## reaction Si(SiH₃)(OH)₂-SiH₃ + H2O (Si-Si cleavage, aqueous, Si cluster model), alt. to lowest path found, associative mechanism, pure H₂O, 4 additional explicit H₂O
r²SCAN-D4/SMD//B3LYP-D4 results
remark: this method missed its lab check
Gibbs energy of activation at 25 °C taken as the largest increase from the reactants or any preceding minimum: 79.5 kJ/mol

## GaN(10-10), with one NH2 on each top Ga and one H on each top N, reaction NH2* + N2H4 → NHNH2* + NH3 (surface group's replacement), 0.99 nm² cell
transition-state theory on r²SCAN+rVV10 results
remark: not checked against measurements; a lower path may exist
log10 of the rate constant in s⁻¹ from the adsorbed state at 300 °C: -2.7
log10 of the rate constant in s⁻¹ from the adsorbed state at 400 °C: -0.5

## In-Ga-Zn oxide (amorphous, 2:3:1 metal atomic ratio), O atom (bonded to 3 Ga; 3.57 Å from the defect) at an O vacancy (charge 0; the missing O was bonded to 2 In and 2 Ga; nearest metals In at 1.9 Å, Ga at 1.9 Å, Ga at 2.4 Å, In at 2.4 Å and In at 3.6 Å)
r²SCAN results
remark: such values missed their lab check; a learned potential made the glass
NQCC C_Q for ¹⁷O: 4.36 MHz
η (EFG): 0.53

## zircon (ZrSiO₄), point defect V_O, total magnetic moment 1 μB for q = -1 and 0 μB for q = -2, metastable configuration at q = -1
HSE06 + one-dimensional multiphonon theory results
remark: the spin is unsure; a lower electronic state was found; the repulsion is overstated; such values missed their lab check badly, and real capture can be far faster
electron capture cross section by direct multiphonon emission at 300 K for the defect in charge state -1: 1.9e-19 cm²
electron capture cross section by direct multiphonon emission at 150 K for the defect in charge state -1: 8.4e-21 cm²
electron capture cross section by direct multiphonon emission at 450 K for the defect in charge state -1: 8e-19 cm²
electron trapping coefficient at 300 K via direct multiphonon emission, trap charge state -1 prior to capture: 1e-12 cm³/s
E_σ for electron capture near 300 K, initial charge state q = -1: 0.10 eV

## amorphous InGaZnO4 (cooled at 270 K/ps), metal atom (of those within 4 Å) whose 1s level changes most at an O vacancy (charge +2)
LAK ΔSCF on r²SCAN geometries results
remark: not checked against measurements; a learned potential made the glass; some sites include a lasting rearrangement of the glass
1σ width of the Zn 2p core-level shift (CLS) distribution for the 12 sites where that species is Zn: 0.38 eV

## rutile SnO2 (P42/mnm), Ru on Sn's site, charge 0, spin 1, about D2h symmetry
r²SCAN on HSE06 geometries results
total net spin on oxygen atoms: 0.51 electrons
total net spin on ruthenium atoms: 1.49 electrons
total net spin on tin atoms: 0.00 electrons

## breakup of surface-bound HCOOH into adsorbed HCO and OH fragments on the (211) face of rhodium already carrying 2.8 CH₂CHCH₂ per square nanometer, supercell area of 1.07 nm²
harmonic transition-state theory on optB88-vdW//rev-vdW-DF2 results
remark: the same calculation in rev-vdW-DF2 missed its lab check on clean surfaces' barriers; the layer rearranges into a higher form than its reference, and a lower one may exist
lg(k_fwd/s⁻¹) at 200 °C: 7.0
lg(k_fwd/s⁻¹) at 300 °C: 7.9
lg(k_fwd/s⁻¹) at 400 °C: 8.5

## zinc-blende ZnS (F-43m), Ag on Zn's site next to interstitial H, in its lowest form at each charge
DD-r²SCAN results
remark: not checked against measurements
trace of the relaxation volume tensor for q = +1, E_F at the VBM: 17.4 Å³
relaxation volume in charge state +1 with the Fermi level at the conduction band minimum: 27.2 Å³
lowest (most negative or least positive) strain derivative of the formation energy among defect orientations, (001) biaxial tension, charge state +1, Fermi level at the valence band maximum: -100 meV/%
biaxial strain coefficient of the defect formation energy ((001) plane, tensile positive), highest value over all orientations, charge state +1, Fermi energy at the valence-band edge: -54 meV/%
rate of change of the formation energy with uniaxial-stress tensile strain along [110], q = +1, Fermi energy at the valence band edge, lowest value over orientations: -69 meV/%
maximum strain derivative of the defect formation energy over orientations, uniaxial tension along [110], charge state +1, Fermi level at the VBM: -8 meV/%

## β-Si3N4(0001) with 6.0 NH2 and 6.0 NH per nm², band of the twist of NH2 bonded to Hf and Si (mixed with the N-N stretch of NH2 bonded to Hf and N; wag of NH2 bonded to Hf and N; the higher in wavenumber of 2 such; 2 modes per cell) at the reacting site after the step N-HfCl3* + N2H4 → N-HfCl2(NHNH2)* + HCl (earlier: HfCl4 binds at N-H and loses Cl as HCl), 1.5 nm² cell
r²SCAN+rVV10 results
remark: the product may have lower forms
portion of the band attributable to the stated motion: 35 %

## OH-terminated α-cristobalite SiO₂(101) with 4.9 OH nm⁻² as single silanols, reaction O-Hf(OiPr)3* → O-HfH(OiPr)2* + Me2C=O (β-hydride elimination; following O-H* + Hf(OiPr)4 → O-Hf(OiPr)3* + iPrOH; the grafted Hf is bonded to one O and one OH of the surface), cell area 1.63 nm²
r²SCAN+rVV10 results
saddle-point distance R(Hf···H) of the bond formed in the reaction: 1.98 Å
TS bond length of the scissile C-H bond: 2.23 Å
TS bond length of the scissile Hf-O bond: 2.21 Å

## reaction Cu(P(CH3)3)(acac)* → Cu(P(CH3)3)* + acac* on Al-terminated θ-CuAl2(001) precovered with 10.9 Al per nm², 1.83 nm² cell, acac: acetylacetonate
optB88-vdW//rev-vdW-DF2 results
remark: the same calculation in rev-vdW-DF2 missed its lab check on clean surfaces' barriers; the surface itself rearranges; an adsorbed state may be short-lived; it may split as it lands; the saddle has no imaginary mode on a rigid slab; an earlier saddle may be higher; the top lies below the separated reactants or products
barrier height from the adsorbed reactant to the transition state: -0.06 eV

## amorphous-phase GaF₃, reaction Ga* + F* + HCOOH(g) → Ga(HCOO)* + HF(g) at a top Ga atom (originally bonded to 5 F), 1.39 nm² supercell
rev-vdW-DF2//r²SCAN+rVV10 results
remark: not checked against measurements; one site of one small amorphous model
ΔE_uptake of the ligand: -0.31 eV

## zero-bias junction of FE HfO₂(001) (Pca2_1) with N-terminated WN(0001) on both sides, 8 cation layers thick, NiAs-type WN strained to match the film, abrupt interfaces, single domain, polarization referenced to cubic fluorite
LDA on r²SCAN+rVV10 geometries results
remark: the same calculation in HSE06 missed its lab check; the electrode is strained by up to 6.7%; an electrode reconstructed
n-type SBH (polarization away from the interface): 1.42 eV
hole barrier Φ_h at the interface with positive bound polarization charge: 0.07 eV

## p(2×2) buckled-dimer reconstruction of clean Si(100), band of the antisymmetric C-H stretch of CH3 bonded to N (mixed with the C-H stretch of CH3 bonded to N; the lower in wavenumber of 2 such; 2 modes per cell) at the reacting site after the step HfCp(NMe2)3 → Hf(C5H5)(NMe2)2* + NMe2*, 1.2 nm² surface cell
PBEsol results
remark: not checked against measurements; the product may have lower forms; rough, from few k-points
sum of the two in-plane components of the infrared intensity per cell: 55 km/mol

## ScAl (Pm3̄m), free-standing wire, 1 nm across and running along [111],, Al₁₂Sc₁₂ per period, 24 atoms in total
r²SCAN results
remark: partly reconstructed from the ideal cut; magnetic here, unlike the bulk, perhaps spuriously
mean relative bond-length change Δd/d_0 on relaxing the ideal bulk-truncated structure: 0.7 %
maximum internuclear distance across the wire: 8.7 Å

## free-standing 1T-PtSe₂ monolayer with Al at the Se site
r²SCAN+rVV10 results
remark: such values missed their lab check
transition level ε(+1/0) measured from the VBM: 0.17 eV
transition level ε(+1/0) measured down from the CBM: 1.40 eV
(+1/0) charge transition level relative to the vacuum level: -5.78 eV
transition level ε(0/−1) measured from the VBM: 0.88 eV
transition level ε(0/−1) measured down from the CBM: 0.69 eV
(0/-1) charge transition level relative to the vacuum level: -5.07 eV